- amorphous InGaZnO4, Zn atom (bonded to 4 O; 2.64 Å from the defect) at an O vacancy (charge +2; the missing O was bonded to 1 Ga and 2 Zn; nearest metals Zn at 2.6 Å, Zn at 2.8 Å, Zn at 2.9 Å, Ga at 2.9 Å and Ga at 3.5 Å): LAK on r²SCAN geometries (remark: such values missed their lab check; a learned potential made the glass) ⁶⁷Zn quadrupole coupling constant (C_Q) 31.9 MHz